Within TM, a neutral Cr vacancy in cubic Nb₃Cr (space group Fm3̄m, #225) (32-atom cell, Nb-rich) is found to have a formation energy of 3.28 eV. Within r2SCAN+rVV10, FeSi-type PtAl(001) (9.7 Å film) (remark: doubtful: it includes the strain energy of another functional's geometry) is found to have a surface energy σ of 1.81 J/m^2. In experiments on In (I4/mmm), the work function is 4.1 eV (approximate). Within BEEF-vdW, hexagonal In(101̄1) (space group P6₃/m, #176) (8.2 Å film) is found to have a work function of 4.12 eV. Within OFR2, orthorhombic BaRh₂In₅ (space group Immm, #71) is found to have an electronic density of states near the Fermi level (within about 0.2 eV) of 0.515 states/eV per atom. Within HSE06, Na substituting for Sr in SrPd2Ga5 (space group Immm) (1 in 4) (remark: doubtful: it includes the strain energy of another functional's geometry) is found to have a substitution energy of 1.80 eV. Within r2SCAN, Al substituting for Co in orthorhombic CoGaGe (space group Pnma, #62) (1 in 8) is found to have an electronic density of states near the Fermi level (within about 0.4 eV) of 0.488 states/eV per atom. A neutral Ca-on-I antisite (site 1 of 2) in rhombohedral Ca₂HgI₄ (space group R3̄m, #166) (28-atom cell) was studied in DSH (remark: doubtful), where its computed max. energy gap near E_F equals 1.599 eV and its total spin magnetic moment of the cell equals 1 μ_B. Within LDA, the (110) surface of Ti4CO (space group I41md) (4.9 Å film) is found to have a work function of 2.83 eV.